Compound  Symmetry  Method  Result  measured
γ-Si3N4  Fd-3m  HSE06+D3  computed minimum vertical gap between the valence and conduction bands 4.91 eV  band gap 5.05 eV (γ, spinel)
CdI2-type VCl2  -  r2SCANh  computed bandgap 3.9 eV  -